With r2SCAN, we obtain for β-InSe (remark: doubtful: it includes the strain energy of another functional's geometry) an energy per atom referenced to the P-6m2 structure of -1.28 meV per atom.

Calculations on the Au-Cu compound AuCu (Pm-3m, no. 221) with MS2 (remark: doubtful: it includes the strain energy of another functional's geometry) yield an energy per atom referenced to the P-6m2 structure of -85.23 meV per atom.

Calculations on 6H-SiC (P6<sub>3</sub>mc, no. 186) (initial symmetry P63mc, configuration 2) with rVV10 yield an energy per atom referenced to the P-6m2 structure of -1903 meV per atom.

Calculations on wurtzite AlN with LDA (remark: doubtful: it includes the strain energy of another functional's geometry) yield an energy per atom referenced to the P-6m2 structure of -509.7 meV per atom.

With MACE-MPA-0 (machine-learned potential), we obtain for tetrataenite (NiFe) (optimized from a Cmmm geometry) an energy per atom referenced to the P-6m2 structure of -66.54 meV per atom.

Calculations on CdZnS<sub>2</sub> (cadmium zinc sulfide) (P-6m2, no. 187) (Amm2 starting geometry) with PBEsol yield an energy per atom referenced to the P-6m2 structure of -0.03 meV per atom.

With r2SCAN, we obtain for InAlN<sub>2</sub> (indium aluminum nitride) (P3m1, no. 156) an energy per atom referenced to the P-6m2 structure of -272.7 meV per atom.

With LDA, we obtain for the Co-Fe compound CoFe (Cmmm, no. 65) (remark: doubtful: it includes the strain energy of another functional's geometry) an energy per atom referenced to the P-6m2 structure of 117.6 meV per atom.

Calculations on GaTe (gallium telluride) (R3m, no. 160) with LDA (remark: doubtful: it includes the strain energy of another functional's geometry) yield an energy per atom referenced to the P-6m2 structure of -1.43 meV per atom.

With PBE, we obtain for GaScN<sub>2</sub> (gallium scandium nitride) (P-4m2, no. 115) an energy per atom referenced to the P-6m2 structure of -18.12 meV per atom.